First-principles data

laitakarite (Bi4Se3) was studied in vdW-DF3-opt1 (remark: without LO-TO splitting), where its maximum zone-center phonon frequency (no LO-TO splitting) equals 159 1/cm.

Within PET-MAD-S 1.6+D3(BJ) (machine-learned potential), GaIrLiNb (F-43m) (remark: without LO-TO splitting) is found to have a maximum zone-center phonon frequency (no LO-TO splitting) of 397 1/cm.

BaScZn4 (Pmmm) was studied in GGA-PBEsol (remark: without LO-TO splitting), where its maximum zone-center phonon frequency (no LO-TO splitting) equals 220 1/cm.

Ba2Ir2CuRhB4 (C222) was studied in GGA-PBEsol (remark: without LO-TO splitting), where its maximum zone-center phonon frequency (no LO-TO splitting) equals 643 1/cm.

Within HSE06, ordered CdGe0.5Si0.5As2 (I-4) (under 6 GPa pressure) (remark: without LO-TO splitting) is found to have a maximum zone-center phonon frequency (no LO-TO splitting) of 425 1/cm.

HgPb2S5Sn2 (Cm) (biaxial ε∥ = +1.5%, (010) plane) was studied in HSE06 (remark: without LO-TO splitting), where its maximum zone-center phonon frequency (no LO-TO splitting) equals 339 1/cm.

Within r²SCAN, ordered Sn0.2Si0.8 (Imma) (remark: without LO-TO splitting) is found to have a maximum zone-center phonon frequency (no LO-TO splitting) of 490 1/cm.

Within r²SCAN, AgTiZn2 (Fm-3m) (using the ZrAgZn2 cell parameters) (remark: without LO-TO splitting) is found to have a maximum zone-center phonon frequency (no LO-TO splitting) of 201 1/cm.